At the HSE06 level, Si on Ga's site next to Zn on Ga's site in InGaZnO4 (P2/m) (Ga and Zn ordered in rows, charge +1, spin 1/2, about C1 symmetry, nucleus: Zn with 5 O at 1.95 to 2.17 Å, part of the defect, 2.15 Å from the atom with the most spin) (remark: the isotropic part lacks core polarization) shows a zinc-67 hyperfine interaction along the principal axis of weakest coupling of -9.19 MHz, an intermediate-magnitude principal value of the ⁶⁷Zn hyperfine tensor of -9.72 MHz and a ⁶⁷Zn HFC tensor eigenvalue of greatest magnitude of -10.2 MHz.